At the DFT-r2SCAN level, N_O in low-density a-InGaZnO₄ (5.53 g/cm³) (charge +1, as N bonded to an O, with O bonded to In at 2.17 Å, In at 2.24 Å, and N bonded to Zn at 1.86 Å, Zn at 1.88 Å, In at 2.16 Å) (remark: a learned potential made the glass) shows an O–N bond distance of 1.500 Å, a highest local vibrational mode frequency of the defect (harmonic, frozen host) of 841 cm⁻¹, a net Bader charge of that oxygen atom of -0.88 e and a net Bader charge of that nitrogen atom of -0.85 e.